{"compound": "Bi2AsSe3", "space_group": "P-3m1, No. 164", "method": "r2SCAN+D4", "magnetization M [μ_B/atom]": 0.00}
{"compound": "CaCN2 (calcium cyanamide)", "space_group": "R-3m, No. 166", "method": "r2SCAN", "rigidity modulus [GPa]": 19, "Young's modulus (Y) [GPa]": 53}
{"compound": "BaLaYHfO6", "space_group": "P21", "method": "r2SCANh", "E_form [eV/atom]": -3.72}
{"compound": "Zn2MnSnO6", "space_group": "Imma, No. 74", "method": "r2SCAN+U+rVV10", "atomic volume [Å³/atom]": 11.3}
{"compound": "Cu2Mo3TeS4", "space_group": "P6/mmm, No. 191", "method": "r2SCAN", "E_form [eV/atom]": -0.20}
{"compound": "Nb3NiSi2", "space_group": "Pmc21", "method": "r2SCAN", "ρ [g/cm^3]": 7.28, "energy relative to the most stable decomposition products [meV atom⁻¹]": 34, "E_coh [eV/atom]": 6.23, "total DOS at the Fermi energy [per eV per atom]": 0.53}
{"compound": "SmGdCrNiSi4", "space_group": "Pmmn, No. 59", "system": "(101)-oriented surface", "method": "r2SCAN", "surface energy [J m-2]": 1.61}
{"compound": "MnS", "space_group": "R-3m", "method": "r2SCAN+rVV10", "energy advantage of parallel spin alignment over the best alternative arrangement [meV per magnetic atom]": -281}